Computed values

Q: What does rev-vdW-DF2 give for MoPt2-type Pt2W (under 8 GPa) (remark: without LO-TO splitting)?
A: The top zone-centre optical mode is 198 1/cm.